| compound | space group | functional | result |
|---|---|---|---|
| Sr$_{2}$Zn$_{4}$AlSi$_{3}$ | P$\bar{4}$m2 | r2SCAN meta-GGA | interband ε2 (0.5 eV) 26; interband ε2 (0.75 eV) 19; interband ε2 (1 eV) 15; interband ε2 (1.25 eV) 11; interband ε2 (1.5 eV) 11; interband ε2 (2 eV) 19 |
| Sr$_{2}$MnZn$_{3}$Ge$_{4}$ | P$\bar{4}$m2 | r2SCAN meta-GGA | largest spin moment within a sphere 4.01 μB |